Calculated properties

Task: estimate the rev-vdW-DF2//r2SCAN+rVV10 result for the reaction BuSH → SBu* + H* (by S-H scission; BuSH = butanethiol) on clean Ru(10-10) (simulation cell cross-section 0.92 nm²) (remark: not checked against measurements; its electronic state is in doubt; r2SCAN+rVV10's magnetism here may be an artefact).
Answer: energy of the adsorbed products relative to the separated reactants -3.09 eV